| crystal | space group | case | functional | remark | result |
|---|---|---|---|---|---|
| monoclinic KFeSn3O8 | Cm | - | PBE+U | - | formation energy -2.02 eV/atom |
| hexagonal Tl3Ge | P63/mmc | - | PET-OMAD-S (machine-learned potential) | - | formation energy 0.16 eV/atom |
| trigonal MgGeNP | P3m1 | +1% uniaxial deformation along [11-20] | HSE06@PBE | - | calculated band gap Eg 2.03 eV |
| tetragonal FeNi | P4/mmm | constrained to the FePd lattice | PBEsol | - | nearest-neighbor distance averaged over all atoms 2.645 Å; mean distance d_avg of the 12 nearest atoms from the Ni site 2.652 Å |
| monoclinic Ni4GeSi3 | P21 | - | GFN1-xTB (tight binding) | doubtful: it relaxed to a cell whose proportions differ from the given one's by over 8% | V/N 13.8 Å³ per atom |
| rhombohedral Er2CuAl3 | R-3m | +0.8% uniaxial deformation along [0001] | LDA | - | unit-cell edge length a 5.409 Å; c-axis lattice parameter 12.78 Å; crystal density 7.369 g/cm³; nearest-neighbor distance averaged over all atoms 2.798 Å; shortest Cu–X distance (X in the first shell) 2.641 Å; longest Cu–neighbour distance in the first coordination sphere 2.641 Å |
| orthorhombic Ba3ZrTi2O9 | Cmmm | - | MACE-MPA-0+D3(BJ) (machine-learned potential) | - | V/N 13.6 Å³ per atom |
| monoclinic Sn5GeSi10 | P2 | (100) in-plane biaxial strain of +2% | r2SCAN | - | unit-cell edge length a 5.684 Å; b-axis lattice constant 11.85 Å; c-axis lattice parameter 5.930 Å; crystal density 3.937 g/cm³; nearest-neighbor distance averaged over all atoms 2.479 Å; shortest Sn–X distance (X in the first shell) 2.586 Å |
| LaRh5 | P6/mmm | on the lattice of LaCo5 | LAK | - | average DOS within approximately ±0.2 eV of the Fermi level 0.802 states/eV per atom |
| HgCd3S2Se2 | P3m1 | - | PBEsol | - | elastic constant C33 87.81 GPa; elastic constant C44 13.38 GPa; ν (Hill average) 0.370; polycrystalline longitudinal elastic wave velocity vl 3.615 km s⁻¹; polycrystalline transverse sound velocity 1.640 km s⁻¹; θD from elastic constants 184.3 K |
| trigonal W2MoO9 | P-3m1 | - | TPSS | doubtful | hole effective mass mh* harmonically averaged over directions 1.657 m_0 |
| tetragonal Cd4Mg3ZnTe8 | I-4m2 | at 0.5 GPa | mBJ | - | hole effective mass mh* harmonically averaged over directions 0.386 m_0 |
| rhombohedral Al3Ga2N5 | R-3m | - | PBE | - | hole effective mass mh* harmonically averaged over directions 1.221 m_0 |
| tetragonal NiPb3P4 | I-42m | - | PBEsol | - | formation energy 0.12 eV/atom |
| trigonal MnVP2 | P-3m1 | - | PET-OMat-S (machine-learned potential) | - | lowest zone-center optical phonon frequency (negative if imaginary) 224.5 1/cm |
| monoclinic ZrGeSiO6 | P2 | - | MACE-MPA-0 (machine-learned potential) | without LO-TO splitting | ω_max(Γ) 979 1/cm |